Relaxed structures from a DFT study of O on As's site at the As core of the 30° Shockley partial in BAs (F-43m)

They can include metastable forms and reference structures, such as a clean host or a free molecule. Learned potentials proposed many of the starting structures, and made any amorphous part.

The defect in the dipole's cell (As287B288O, charge -2, net moment 1 μB), relaxed in r2SCAN:
576
Lattice="18.0959 -16.6167 0.8433 17.1672 16.6167 -0.6945 0 0 13.5337" pbc="T T T"
As 10.555 7.949 -0.271
B 12.529 8.637 -0.172
B 24.26 8.67 -0.206
B 14.58 3.108 -0.065
As 14.53 5.179 -0.119
As 20.401 5.184 -0.093
B 16.484 5.867 -0.095
B 22.339 5.888 -0.137
As 16.465 7.939 -0.106
As 22.321 7.954 -0.144
B 18.419 8.626 -0.1
As 12.544 10.72 -0.149
As 18.425 10.697 -0.076
B 14.52 11.4 -0.085
B 20.376 11.384 -0.095
B 12.798 0.336 0.045
As 18.511 2.415 -0.023
B 20.445 3.114 -0.048
As 14.568 13.475 -0.016
As 20.405 13.451 -0.046
B 16.542 14.166 0.011
As 10.882 -0.359 0.102
B 18.596 0.342 0.063
B 10.918 -2.423 0.242
B 22.655 -2.408 0.221
As 24.711 -5.86 0.378
B 9.009 -5.142 0.438
As 26.686 -3.017 0.42
As 7.086 -5.892 0.509
B 26.682 -5.132 0.47
As 8.967 -3.037 0.457
B 5.184 -2.5 0.596
As 5.377 -0.434 0.735
B 28.705 -2.372 0.774
B 3.449 0.317 0.829
As 34.768 -0.356 0.978
B 32.855 0.354 1.022
As 3.589 2.402 1.012
B 5.607 3.03 1.108
As 28.852 -0.291 1.156
As 5.623 5.135 1.171
B 29.114 3.194 1.297
As 29.137 5.245 1.325
B 7.595 5.838 1.318
B 25.251 5.929 1.445
B 9.568 8.657 1.387
As 9.637 2.342 1.478
As 27.18 2.53 1.487
B 11.599 3.095 1.546
As 11.569 5.172 1.485
As 23.322 5.204 1.541
As 13.518 7.946 1.537
As 25.237 7.98 1.453
As 21.436 2.424 1.643
B 23.36 3.135 1.582
As 17.469 5.174 1.607
B 13.531 5.87 1.552
B 19.416 5.867 1.598
As 19.394 7.934 1.588
B 15.482 8.632 1.582
B 21.338 8.627 1.561
As 15.493 10.707 1.608
As 21.333 10.688 1.584
B 17.456 11.393 1.627
B 10.012 0.372 1.728
B 21.533 0.351 1.726
As 15.573 2.412 1.654
B 17.518 3.104 1.655
As 17.498 13.467 1.688
B 19.459 14.154 1.681
B 17.756 -13.477 1.848
As 13.733 -0.353 1.782
As 19.601 -0.349 1.757
As 25.398 -0.291 1.751
B 15.669 0.34 1.76
As 15.795 -14.171 1.856
As 17.803 -11.405 1.908
B 19.769 -10.721 1.927
As 19.784 -8.645 1.95
B 15.866 -7.941 1.945
As 15.848 -5.872 1.931
B 17.797 -5.185 1.92
As 11.887 -3.116 1.936
As 17.75 -3.113 1.869
B 13.824 -2.424 1.877
B 19.696 -2.422 1.866
B 13.914 -10.69 1.959
As 13.917 -8.626 1.976
B 21.75 -7.961 1.993
As 21.74 -5.879 1.973
B 11.933 -5.183 1.985
B 23.701 -5.176 2.034
As 23.667 -3.095 1.963
B 25.619 -2.356 2.02
As 25.699 -8.675 2.137
B 10.012 -7.937 2.074
As 9.991 -5.872 2.081
As 27.677 -5.858 2.206
B 6.106 -5.243 2.228
B 27.166 0.576 2.173
As 6.069 -3.201 2.287
B 7.874 -2.23 2.27
B 29.662 -5.192 2.375
As 29.703 -3.111 2.45
B 31.706 -2.438 2.527
O 7.651 -0.835 2.474
As 2.413 -0.371 2.494
B 6.494 -0.02 2.488
B 0.484 0.342 2.54
As 31.901 -0.352 2.697
B 30.025 0.353 2.777
As 6.637 2.239 2.787
As 30.081 2.458 2.928
B 28.165 5.943 3.035
B 8.596 3.014 3.089
B 26.208 3.296 3.139
As 8.589 5.12 3.052
As 26.206 5.302 3.132
B 10.559 5.851 3.144
As 10.555 7.947 3.114
B 22.342 5.88 3.246
As 22.319 7.943 3.239
B 12.527 8.638 3.214
B 24.263 8.64 3.177
As 12.542 10.723 3.238
As 12.605 2.395 3.289
As 24.327 2.464 3.277
B 14.562 3.097 3.32
B 20.45 3.109 3.333
As 14.521 5.172 3.265
As 20.403 5.179 3.289
B 16.477 5.862 3.289
As 16.46 7.934 3.278
B 18.414 8.622 3.285
As 18.419 10.692 3.31
B 14.517 11.401 3.303
B 20.367 11.379 3.296
B 18.61 0.342 3.44
B 24.361 0.372 3.389
As 18.514 2.413 3.358
As 20.384 13.446 3.363
As 14.562 13.477 3.374
B 16.537 14.167 3.399
As 18.716 -14.184 3.523
B 20.699 -13.498 3.547
B 16.756 -2.422 3.546
As 10.743 -0.38 3.49
As 16.674 -0.35 3.458
As 22.478 -0.336 3.455
B 12.703 0.323 3.457
B 14.85 -13.461 3.574
As 14.882 -11.392 3.628
As 20.746 -11.422 3.615
B 16.834 -10.707 3.609
As 16.844 -8.636 3.631
B 18.8 -7.95 3.635
As 18.785 -5.878 3.621
B 14.863 -5.182 3.621
B 20.741 -5.19 3.642
As 14.816 -3.114 3.571
As 20.695 -3.116 3.584
B 10.892 -2.442 3.63
B 22.641 -2.408 3.607
B 22.727 -10.75 3.678
As 22.741 -8.659 3.698
As 10.995 -8.622 3.742
B 12.94 -7.934 3.678
As 12.919 -5.871 3.665
B 24.711 -7.961 3.793
As 24.714 -5.862 3.76
B 9.007 -5.193 3.789
B 26.688 -5.139 3.85
As 8.965 -3.12 3.805
As 26.701 -3.032 3.797
As 7.081 -5.92 3.891
B 5.145 -2.497 4.03
B 27.227 0.571 3.997
B 28.733 -2.389 4.136
As 5.278 -0.417 4.151
B 3.383 0.328 4.2
As 34.756 -0.356 4.378
As 28.984 -0.314 4.416
B 32.831 0.352 4.428
As 3.572 2.409 4.384
B 5.593 3.05 4.442
As 5.615 5.148 4.528
B 29.133 3.202 4.644
As 27.213 2.521 4.716
As 29.144 5.249 4.693
B 7.591 5.839 4.694
B 9.566 8.658 4.771
As 9.625 2.344 4.878
B 11.592 3.076 4.942
As 11.559 5.158 4.874
As 23.319 5.202 4.933
B 13.524 5.859 4.937
B 25.25 5.925 4.857
As 13.514 7.939 4.92
As 25.237 7.973 4.857
B 21.338 8.621 4.944
As 25.524 -0.277 5.01
As 15.573 2.41 5.032
As 21.432 2.423 5.035
B 17.518 3.102 5.035
B 23.355 3.134 4.973
As 17.469 5.173 4.989
B 19.415 5.864 4.98
As 19.393 7.931 4.971
B 15.479 8.626 4.965
As 15.491 10.701 4.992
As 21.334 10.682 4.968
B 17.452 11.389 5.012
B 15.675 0.338 5.13
B 21.515 0.35 5.132
As 17.489 13.463 5.077
B 19.439 14.157 5.073
As 15.789 -14.172 5.244
B 17.753 -13.478 5.232
As 13.741 -0.359 5.15
As 19.592 -0.35 5.156
B 9.765 0.29 5.207
As 17.801 -11.405 5.291
B 13.918 -10.687 5.336
B 19.768 -10.72 5.306
As 19.784 -8.643 5.331
B 15.867 -7.941 5.326
As 15.848 -5.873 5.312
B 17.796 -5.186 5.302
As 11.894 -3.125 5.313
As 17.749 -3.115 5.251
As 23.68 -3.083 5.34
B 13.829 -2.429 5.256
B 19.694 -2.423 5.251
As 13.919 -8.626 5.356
B 21.751 -7.958 5.372
As 10.001 -5.901 5.45
As 21.743 -5.875 5.353
B 11.937 -5.194 5.364
B 23.708 -5.17 5.414
B 25.644 -2.344 5.383
As 25.697 -8.674 5.519
B 10.017 -7.956 5.452
As 27.673 -5.855 5.592
B 6.108 -5.254 5.614
B 8.035 -2.538 5.57
As 6.11 -3.206 5.666
B 29.655 -5.187 5.764
As 29.69 -3.1 5.845
B 31.686 -2.431 5.919
As 2.389 -0.365 5.877
B 0.482 0.347 5.925
B 6.227 0.306 5.864
As 8.041 -0.546 5.966
As 31.804 -0.338 6.109
B 29.855 0.39 6.197
As 6.531 2.368 6.17
As 30.031 2.474 6.317
As 8.575 5.125 6.439
B 28.175 5.918 6.415
B 8.569 3.017 6.475
B 26.269 3.123 6.511
As 26.242 5.206 6.509
B 10.552 5.846 6.529
As 10.552 7.945 6.497
As 14.526 5.174 6.648
B 22.337 5.879 6.63
As 22.318 7.941 6.623
B 12.526 8.634 6.596
B 24.257 8.645 6.561
As 12.542 10.718 6.619
B 24.512 0.383 6.737
As 12.627 2.396 6.675
As 18.511 2.413 6.74
As 24.349 2.444 6.652
B 14.576 3.102 6.703
B 20.445 3.111 6.717
As 20.399 5.179 6.673
B 16.482 5.864 6.672
As 16.463 7.936 6.662
B 18.417 8.624 6.668
As 18.421 10.696 6.694
B 14.517 11.398 6.683
B 20.372 11.383 6.678
As 20.397 13.455 6.736
As 16.669 -0.352 6.838
As 22.56 -0.337 6.815
B 12.782 0.326 6.838
B 18.597 0.34 6.823
As 14.562 13.474 6.753
B 16.532 14.167 6.781
As 18.715 -14.18 6.905
B 20.694 -13.488 6.926
B 16.757 -2.425 6.928
As 10.866 -0.381 6.9
B 14.827 -13.466 6.961
As 14.872 -11.394 7.013
As 20.743 -11.415 6.996
B 16.829 -10.709 6.992
As 16.842 -8.636 7.014
B 18.799 -7.95 7.018
As 12.922 -5.882 7.047
As 18.786 -5.877 7.003
B 14.864 -5.188 7.003
B 20.744 -5.188 7.024
As 14.82 -3.119 6.951
As 20.702 -3.112 6.964
B 10.925 -2.462 7.021
B 22.655 -2.409 6.986
B 22.724 -10.746 7.054
As 22.739 -8.656 7.078
As 10.998 -8.644 7.123
B 12.941 -7.946 7.06
As 24.71 -5.859 7.143
B 24.71 -7.959 7.176
B 9.046 -5.279 7.183
B 26.682 -5.131 7.236
As 9.028 -3.25 7.186
As 26.686 -3.016 7.187
As 7.088 -5.929 7.274
B 5.173 -2.474 7.39
B 28.706 -2.371 7.541
As 5.227 -0.374 7.521
B 3.336 0.341 7.599
As 34.757 -0.355 7.743
B 32.848 0.356 7.788
As 3.547 2.425 7.777
As 28.854 -0.29 7.923
B 5.555 3.101 7.851
As 5.598 5.178 7.924
B 29.114 3.196 8.065
As 29.137 5.248 8.093
B 7.584 5.848 8.083
B 25.253 5.917 8.212
As 25.241 7.964 8.219
B 9.566 8.659 8.153
As 9.645 2.355 8.259
As 27.181 2.53 8.255
B 11.609 3.084 8.323
B 23.36 3.131 8.349
As 11.565 5.164 8.256
As 23.322 5.198 8.308
B 13.529 5.864 8.32
As 13.515 7.943 8.304
B 15.48 8.63 8.349
B 21.341 8.623 8.327
As 21.339 10.684 8.349
As 15.582 2.411 8.418
As 21.436 2.422 8.409
B 17.523 3.105 8.42
As 17.472 5.175 8.373
B 19.418 5.866 8.365
As 19.396 7.933 8.355
As 15.49 10.705 8.375
B 17.452 11.393 8.395
As 13.774 -0.359 8.541
As 19.604 -0.35 8.52
As 25.398 -0.291 8.518
B 15.695 0.339 8.518
B 21.534 0.349 8.491
As 17.49 13.467 8.458
B 19.445 14.161 8.451
As 15.791 -14.17 8.622
B 17.752 -13.474 8.613
As 17.752 -3.115 8.633
B 13.845 -2.432 8.64
B 19.698 -2.424 8.631
B 9.889 0.31 8.59
As 17.8 -11.403 8.674
B 13.915 -10.691 8.726
B 19.766 -10.718 8.69
As 13.917 -8.628 8.743
As 19.782 -8.643 8.715
B 15.866 -7.943 8.711
As 15.848 -5.875 8.697
As 21.739 -5.879 8.738
B 17.797 -5.187 8.686
As 11.918 -3.139 8.702
As 23.667 -3.094 8.729
B 10.029 -7.982 8.84
B 21.748 -7.96 8.756
As 10.023 -5.942 8.845
B 11.949 -5.207 8.75
B 23.701 -5.176 8.8
B 25.618 -2.356 8.787
As 25.696 -8.668 8.903
B 8.064 -2.587 8.894
As 8.07 -0.562 8.867
B 27.166 0.576 8.941
As 27.676 -5.856 8.973
B 6.114 -5.252 8.991
As 6.12 -3.2 9.036
B 29.661 -5.192 9.142
As 29.701 -3.11 9.218
B 6.263 0.318 9.202
B 31.703 -2.438 9.296
As 2.367 -0.362 9.273
B 0.454 0.347 9.318
As 31.901 -0.351 9.467
B 30.026 0.355 9.547
As 6.547 2.378 9.542
As 30.081 2.46 9.697
As 8.58 5.131 9.82
B 28.166 5.941 9.812
B 8.585 3.022 9.857
B 26.208 3.296 9.908
As 26.207 5.301 9.903
B 10.556 5.851 9.912
As 10.553 7.949 9.88
B 24.267 8.63 9.941
As 24.326 2.463 10.045
As 14.53 5.178 10.031
B 22.344 5.878 10.012
As 16.465 7.939 10.044
As 22.323 7.939 10.005
B 12.527 8.638 9.981
As 12.541 10.724 10.005
As 12.637 2.402 10.058
As 18.519 2.414 10.124
B 14.584 3.106 10.086
B 20.453 3.109 10.1
As 20.405 5.179 10.056
B 16.485 5.867 10.055
B 18.419 8.627 10.05
As 18.425 10.698 10.075
B 14.516 11.401 10.07
B 20.377 11.387 10.057
As 14.56 13.478 10.142
As 20.407 13.458 10.111
As 16.691 -0.351 10.223
As 22.477 -0.336 10.223
B 12.805 0.332 10.214
B 18.621 0.342 10.205
B 24.361 0.371 10.156
B 16.533 14.168 10.168
As 18.703 -14.179 10.294
B 14.85 -13.46 10.344
B 20.682 -13.484 10.32
As 14.827 -3.117 10.34
B 16.765 -2.423 10.313
As 10.902 -0.375 10.282
As 14.881 -11.391 10.398
As 20.737 -11.412 10.385
B 16.834 -10.707 10.378
B 22.716 -10.735 10.45
As 16.843 -8.636 10.4
B 18.8 -7.951 10.404
B 12.943 -7.939 10.449
As 12.925 -5.878 10.439
As 18.785 -5.878 10.389
B 14.868 -5.185 10.39
B 20.741 -5.191 10.411
As 20.695 -3.117 10.352
B 10.939 -2.458 10.393
B 22.641 -2.408 10.375
As 22.736 -8.65 10.468
As 10.998 -8.626 10.525
As 24.712 -5.859 10.527
As 9.042 -3.244 10.548
B 24.709 -7.957 10.562
B 9.052 -5.275 10.552
B 26.687 -5.138 10.617
As 26.7 -3.031 10.564
As 7.097 -5.934 10.652
B 5.185 -2.471 10.761
B 27.227 0.571 10.766
B 28.732 -2.388 10.903
As 5.269 -0.375 10.886
B 3.366 0.339 10.968
As 34.754 -0.355 11.158
As 28.983 -0.314 11.185
B 32.83 0.353 11.205
As 3.559 2.421 11.157
B 5.569 3.088 11.237
As 5.606 5.17 11.309
B 29.133 3.203 11.415
As 27.213 2.521 11.486
As 29.144 5.249 11.468
B 7.589 5.847 11.467
B 9.566 8.661 11.539
As 9.657 2.358 11.637
As 11.569 5.169 11.638
B 25.25 5.93 11.627
As 25.238 7.981 11.63
B 11.615 3.092 11.703
B 23.355 3.136 11.741
As 23.32 5.205 11.702
B 13.532 5.867 11.702
B 19.42 5.869 11.746
As 13.518 7.944 11.687
As 19.398 7.936 11.737
B 15.483 8.63 11.731
B 21.343 8.628 11.708
As 21.344 10.69 11.728
As 8.077 -0.541 11.833
As 25.523 -0.277 11.778
As 15.585 2.414 11.802
As 21.432 2.424 11.803
B 17.526 3.107 11.803
As 17.474 5.177 11.756
As 15.495 10.704 11.757
B 17.457 11.392 11.777
As 17.499 13.466 11.837
B 19.455 14.158 11.828
As 13.788 -0.354 11.921
As 19.592 -0.349 11.926
B 9.899 0.309 11.935
B 15.705 0.342 11.897
B 21.515 0.35 11.901
As 15.788 -14.171 12.016
B 17.752 -13.477 12.007
As 17.75 -3.114 12.021
B 13.842 -2.426 12.024
B 19.694 -2.423 12.02
As 17.801 -11.404 12.062
B 13.918 -10.687 12.107
B 19.767 -10.719 12.082
As 13.919 -8.625 12.128
As 19.783 -8.643 12.102
B 21.751 -7.959 12.147
B 15.867 -7.94 12.097
As 15.849 -5.873 12.084
As 21.743 -5.876 12.124
B 11.942 -5.19 12.139
B 17.797 -5.185 12.072
As 11.908 -3.124 12.093
As 23.679 -3.083 12.108
B 10.016 -7.942 12.244
B 23.708 -5.17 12.182
B 8.072 -2.524 12.234
B 25.643 -2.343 12.15
As 25.697 -8.669 12.287
As 10 -5.88 12.256
As 27.673 -5.854 12.359
B 6.12 -5.243 12.363
As 6.139 -3.195 12.401
B 29.655 -5.186 12.531
As 29.69 -3.1 12.613
B 6.367 0.29 12.582
B 31.687 -2.431 12.687
As 2.423 -0.367 12.659
B 0.504 0.344 12.703
As 31.804 -0.339 12.88
As 6.569 2.354 12.924
B 29.855 0.388 12.967
As 30.032 2.472 13.086
B 8.589 3.021 13.235
As 8.585 5.128 13.201
B 28.173 5.925 13.189
B 26.268 3.126 13.279
As 26.241 5.211 13.278
B 10.559 5.854 13.293
As 12.633 2.405 13.44
As 24.349 2.446 13.42
B 24.511 0.385 13.505
As 16.667 -0.35 13.616
As 22.559 -0.336 13.584
As 18.723 -14.182 13.679
B 14.827 -13.467 13.731
B 20.703 -13.494 13.709
As 14.816 -3.114 13.726
As 20.702 -3.111 13.734
B 16.756 -2.422 13.699
As 14.873 -11.394 13.782
As 20.747 -11.42 13.772
B 22.729 -10.755 13.842
B 16.83 -10.709 13.763
As 16.842 -8.636 13.784
B 12.939 -7.939 13.832
B 18.8 -7.95 13.788
As 12.918 -5.874 13.822
As 18.787 -5.876 13.772
B 14.862 -5.184 13.775
B 20.744 -5.187 13.794
As 22.742 -8.662 13.856
As 10.994 -8.632 13.904
B 24.711 -7.96 13.947
